First-principles data

Formula, System, Functional, Remark, Result
metathesis reaction WOCl4 + Si2H6 → WH(O)Cl3 + SiH3SiH2Cl in the gas phase, -, ωB97X-D3(BJ), -, length of the first reactant's tungsten–chlorine bond undergoing reaction 2.28 angstrom; MBO(W–Cl) for the reacting bond in the first reactant 1.10; Hirshfeld partial charge on the W atom of the first reactant 0.69 e; length of the reacting Si–H bond in the second reactant 1.49 angstrom; MBO(Si–H) for the reacting bond in the second reactant 0.95; Hirshfeld charge of the reacting Si atom in the second reactant 0.2 e
the gas-phase silylation WOCl4 + SiHCl3 → WO(SiCl3)Cl3 + HCl, -, ωB97X-D3(BJ), -, length of the first reactant's tungsten–chlorine bond undergoing reaction 2.28 angstrom; MBO(W–Cl) for the reacting bond in the first reactant 1.10; Hirshfeld partial charge on the W atom of the first reactant 0.69 e; length of the reacting H–Si bond in the second reactant 1.47 angstrom; MBO(H–Si) for the reacting bond in the second reactant 0.94
the transition state of the gas-phase ligand exchange WCl6 + AlH(CH3)2 → WHCl5 + Al(CH3)2Cl, singlet path, ωB97X-D3(BJ), -, r_W–Cl (breaking bond) 2.42 angstrom; MBO(W–Cl) for the breaking bond 0.77; r_Al–H (breaking bond) 1.60 angstrom; MBO(Al–H) for the breaking bond 0.82; r_W–H (forming bond) 3.12 angstrom; Mayer bond order of the incipient W···H bond 0.13
gas-phase ligand exchange WH2Cp2 + SiH2Cl2 → WHCp2Cl + SiH3Cl, -, ωB97X-D3(BJ), -, "W-Cl bond length in the first product (bond formed by the reaction) 2.45 angstrom; Mayer bond index for the W-Cl bond formed in the first product 0.83; q_W (Hirshfeld, product 1) 0.27 e; length of the newly formed Si–H bond in the second product 1.48 angstrom; Mayer bond order (MBO) of the newly formed Si–H bond in the second product 0.95; q(Si) (Hirshfeld, second product) 0.34 e"
the gas-phase protolysis WCl5 + (CH3)3CNH2 → W((CH3)3CNH)Cl4 + HCl, -, ωB97X-D3(BJ), -, length of the first reactant's tungsten–chlorine bond undergoing reaction 2.30 angstrom; MBO(W–Cl) for the reacting bond in the first reactant 1.10; Hirshfeld partial charge on the W atom of the first reactant 0.51 e; length of the reacting H–N bond in the second reactant 1.02 angstrom; MBO(H–N) for the reacting bond in the second reactant 0.99
the reactant complex of the gas-phase protolysis WOCl4 + H2O2 → WO(OOH)Cl3 + HCl, singlet, ωB97X-D3(BJ), -, W-Cl internuclear distance for the bond broken in going from reactants to products 2.33 angstrom; Mayer bond order of the reaction's scissile W–Cl bond 0.98; H-O internuclear distance for the bond broken in going from reactants to products 0.98 angstrom; Mayer bond order of the reaction's scissile H–O bond 0.94; r(W–O) for the bond made in the reaction 2.45 angstrom; W–O Mayer BO (bond made in the reaction) 0.26
product adduct in the gas-phase ligand-exchange reaction of WCl6 with Zn(C2H5)2 to give W(C2H5)Cl5 and Zn(C2H5)Cl, singlet, ωB97X-D3(BJ), -, W-Cl internuclear distance for the bond broken in going from reactants to products 4.69 angstrom; Mayer bond order of the reaction's scissile W–Cl bond 0.00; Zn-C internuclear distance for the bond broken in going from reactants to products 3.92 angstrom; Mayer bond order of the reaction's scissile Zn–C bond 0.00; r(W–C) for the bond made in the reaction 2.14 angstrom; W–C Mayer BO (bond made in the reaction) 1.01
transition state for WCl5 + Si(OH)(OSiH3)3 → W(OH)Cl4 + SiCl(OSiH3)3 in the gas phase, doublet path; second reactant: a molecular model of a lone silanol; surface modeled: silica, ωB97X-D3(BJ), -, r_W–Cl (breaking bond) 2.45 angstrom; MBO(W–Cl) for the breaking bond 0.62; r_Si–O (breaking bond) 1.85 angstrom; MBO(Si–O) for the breaking bond 0.78; r_W–O (forming bond) 2.05 angstrom; Mayer bond order of the incipient W···O bond 0.59
transition state for the gas-phase protolysis reaction WOCl4 + HI → WOCl3I + HCl, singlet path, ωB97X-D3(BJ), -, r_W–Cl (breaking bond) 2.55 angstrom; MBO(W–Cl) for the breaking bond 0.56; r_H–I (breaking bond) 1.95 angstrom; MBO(H–I) for the breaking bond 0.41; r_W–I (forming bond) 2.95 angstrom; Mayer bond order of the incipient W···I bond 0.59
the transition state of the gas-phase reaction WCl5 + cyclo[CH2SiH2CH2SiH2] → W(CH2SiH2CH2SiH2Cl)Cl4, doublet path; second reactant: a molecular model of a carbosilane ring of two Si; surface modeled: a low-k organosilicate, ωB97X-V, -, r_W–Cl (breaking bond) 2.35 angstrom; MBO(W–Cl) for the breaking bond 0.95; r_Si–C (breaking bond) 2.24 angstrom; MBO(Si–C) for the breaking bond 0.52; r_W–C (forming bond) 2.27 angstrom; Mayer bond order of the incipient W···C bond 0.69
vapor-phase SiCl2 insertion into a bond of WOCl4 producing WO(SiCl3)Cl3, -, ωB97X-D3(BJ), -, length of the first reactant's tungsten–chlorine bond undergoing reaction 2.28 angstrom; MBO(W–Cl) for the reacting bond in the first reactant 1.10; Hirshfeld partial charge on the W atom of the first reactant 0.69 e
gaseous WCl⁻, "quintet, anion of: tungsten monochloride", ωB97X-D3(BJ), -, W–Cl separation 2.369 angstrom
vapor-phase SiH2 insertion into a bond of WO2Cl2 producing WO2(SiH2Cl)Cl, -, ωB97X-D3(BJ), -, length of the first reactant's tungsten–chlorine bond undergoing reaction 2.25 angstrom; MBO(W–Cl) for the reacting bond in the first reactant 1.09; Hirshfeld partial charge on the W atom of the first reactant 0.78 e
saddle point for the gas-phase WOCl4 + Zn(C2H5)2 → WO(C2H5)Cl3 + Zn(C2H5)Cl ligand-exchange reaction, singlet path, ωB97X-V, -, r_W–Cl (breaking bond) 2.45 angstrom; MBO(W–Cl) for the breaking bond 0.72; r_Zn–C (breaking bond) 2.16 angstrom; MBO(Zn–C) for the breaking bond 0.45; r_W–C (forming bond) 2.49 angstrom; Mayer bond order of the incipient W···C bond 0.54
gaseous WClBr3⁺, "doublet, cation of: tribromochlorotungsten", ωB97X-D3(BJ), -, W–Cl separation 2.179 angstrom; W–Br distance (center to ligand) 2.314 angstrom; smallest Br–W–Br bond angle 107 degrees; largest bromine–tungsten–bromine bond angle 112 degrees; smallest ∠(Br–W–Cl) 107 degrees; maximum bond angle θ(Br-W-Cl) 116 degrees
gas-phase ligand exchange WOCl4 + Al(N(CH3)2)3 → WO(N(CH3)2)Cl3 + Al(N(CH3)2)2Cl, -, ωB97X-D3(BJ), -, length of the first reactant's tungsten–chlorine bond undergoing reaction 2.28 angstrom; MBO(W–Cl) for the reacting bond in the first reactant 1.10; Hirshfeld partial charge on the W atom of the first reactant 0.69 e; length of the reacting Al–N bond in the second reactant 1.78 angstrom; MBO(Al–N) for the reacting bond in the second reactant 1.11; Hirshfeld charge of the aluminum atom in the second reactant 0.58 e
entrance-channel complex of the gas-phase WCl5 + N2H4 → W(NH2NH)Cl4 + HCl protolysis, doublet, ωB97X-D3(BJ), -, W-Cl internuclear distance for the bond broken in going from reactants to products 2.31 angstrom; Mayer bond order of the reaction's scissile W–Cl bond 1.05; H-N internuclear distance for the bond broken in going from reactants to products 1.02 angstrom; Mayer bond order of the reaction's scissile H–N bond 0.98; r(W–N) for the bond made in the reaction 2.29 angstrom; W–N Mayer BO (bond made in the reaction) 0.56
vapor-phase SiF2 insertion into a bond of WO2Cl2 producing WO2(SiClF2)Cl, -, ωB97X-D3(BJ), "a species has a lower, rearranged form", distance in the product between the formerly bonded W and Cl atoms 3.71 angstrom; Mayer bond order of the broken W-Cl bond in the product 0.05; W-Si distance in the product (new bond) 2.55 angstrom; Mayer's bond order for the new tungsten-silicon bond in the reaction product 0.90; Si-Cl distance in the product (new bond) 2.03 angstrom; Mayer's bond order for the new silicon-chlorine bond in the reaction product 1.22
metathesis reaction WO2Cl2 + BH3 → WH(O)2Cl + BH2Cl in the gas phase, -, ωB97X-D3(BJ), -, length of the first reactant's tungsten–chlorine bond undergoing reaction 2.25 angstrom; MBO(W–Cl) for the reacting bond in the first reactant 1.09; Hirshfeld partial charge on the W atom of the first reactant 0.78 e; length of the reacting B–H bond in the second reactant 1.20 angstrom; MBO(B–H) for the reacting bond in the second reactant 0.98; Hirshfeld charge of the boron atom in the second reactant 0.18 e
gas-phase reaction WCl5 + Si(NH2)4 → W(NH2)Cl4 + SiCl(NH2)3, second reactant: a molecular model of an amino group; surface modeled: silicon nitride, ωB97X-D3(BJ), -, length of the first reactant's tungsten–chlorine bond undergoing reaction 2.30 angstrom; MBO(W–Cl) for the reacting bond in the first reactant 1.10; Hirshfeld partial charge on the W atom of the first reactant 0.51 e; length of the reacting Si–N bond in the second reactant 1.72 angstrom; MBO(Si–N) for the reacting bond in the second reactant 1.18; Hirshfeld charge of the silicon atom in the second reactant 0.46 e
product adduct in the gas-phase ligand-exchange reaction of WCl6 with AlH(CH3)2 to give WHCl5 and Al(CH3)2Cl, singlet, ωB97X-D3(BJ), -, W-Cl internuclear distance for the bond broken in going from reactants to products 3.78 angstrom; Mayer bond order of the reaction's scissile W–Cl bond 0.04; Al-H internuclear distance for the bond broken in going from reactants to products 2.79 angstrom; Mayer bond order of the reaction's scissile Al–H bond 0.00; r(W–H) for the bond made in the reaction 1.66 angstrom; W–H Mayer BO (bond made in the reaction) 0.79
WCl5·HN(CH3)2 adduct preceding gas-phase protolysis to W(N(CH3)2)Cl4 and HCl, doublet, ωB97X-D3(BJ), -, W-Cl internuclear distance for the bond broken in going from reactants to products 2.30 angstrom; Mayer bond order of the reaction's scissile W–Cl bond 1.08; H-N internuclear distance for the bond broken in going from reactants to products 1.02 angstrom; Mayer bond order of the reaction's scissile H–N bond 0.94; r(W–N) for the bond made in the reaction 2.30 angstrom; W–N Mayer BO (bond made in the reaction) 0.45
gaseous WCl2Br2, name: dibromodichlorotungsten, ωB97X-D3(BJ), -, W–Cl distance (center to ligand) 2.241 angstrom; W–Br distance (center to ligand) 2.381 angstrom; angle Br-W-Br 108 degrees; smallest ∠(Br–W–Cl) 109 degrees; maximum bond angle θ(Br-W-Cl) 110 degrees; angle Cl-W-Cl 111 degrees
metathesis reaction WF6 + BCl3 → WClF5 + BCl2F in the gas phase, -, ωB97X-D3(BJ), -, "W-Cl bond length in the first product (bond formed by the reaction) 2.26 angstrom; Mayer bond index for the W-Cl bond formed in the first product 1.21; q_W (Hirshfeld, product 1) 0.91 e; length of the newly formed B–F bond in the second product 1.32 angstrom; Mayer bond order (MBO) of the newly formed B–F bond in the second product 1.27; q(B) (Hirshfeld, second product) 0.25 e"